formula  space group  method  magnetic moment per atom [μB per atom]
Ta$_4$NbRu$_5$  P4/mmm  r2SCAN  0.03
FrHgAmSe3  Cmcm  r²SCAN+rVV10  1.00